First-principles data

Within DFT (r2SCAN), Pb3Y5 (No. 193) is found to have a minimum yttrium–lead bond distance d_min of 3.10 Å.
GeLi2Zn (No. 194) was studied in DFT (r2SCAN), where its ε_2^inter(0.5 eV) equals 3.2, its ε_2^inter(0.75 eV) equals 1.1, its ε_2^inter(1 eV) equals 0.43, its ε_2^inter(1.25 eV) equals 1.4, its ε_2^inter(1.5 eV) equals 3.3 and its ε_2^inter(2 eV) equals 6.2.
Co3PdPt12 (No. 123) was studied in DFT (r2SCAN), where its formation energy from the elements equals -0.12 eV per atom.
Within DFT (r2SCAN), AuMgZn (No. 194) is found to have a reflectance (λ = 450 nm) of 64 %, a reflectance (λ = 550 nm) of 74 %, a reflectance (λ = 633 nm) of 82 % and a reflectance (λ = 650 nm) of 83 %.
Cl6HgSbTl (No. 163) was studied in r2SCAN+rVV10, where its minimum antimony–chlorine bond distance d_min equals 2.67 Å, its minimum mercury–chlorine bond distance d_min equals 2.68 Å and its minimum thallium–chlorine bond distance d_min equals 3.15 Å.
Au2PtSc5 (No. 55) was studied in DFT (r2SCAN), where its ρλ along the worst axis equals 55.2 ×10⁻¹⁶ Ω m².
Au2BaBiSb (No. 11) was studied in r2SCAN+rVV10, where its 5d-projected local density of states at the Fermi level per eV per barium atom equals 0.22, its 5d-projected local density of states at the Fermi level per eV per gold atom equals 0.12, its 6s-projected local density of states at the Fermi level per eV per bismuth atom equals 0.017, its 6p-projected local density of states at the Fermi level per eV per bismuth atom equals 0.46, its 5s-projected local density of states at the Fermi level per eV per antimony atom equals 0.052 and its 5p-projected local density of states at the Fermi level per eV per antimony atom equals 0.53.
Within r2SCAN shifted to the HSE06 gap, Mg2InNpO6 (R3) is found to have a photon energy at which the direct absorption coefficient reaches 1 μm⁻¹ of 3.11 eV, a calculated optical absorption onset relative to E_g of 0.00 eV, a photon energy at which the direct absorption coefficient reaches 10 μm⁻¹ of 5.36 eV, an absorption coefficient at 589 nm from direct transitions of 0.00 per μm and a theoretical maximum power conversion efficiency of a 0.5 μm thick solar cell from direct absorption of 2.7 %.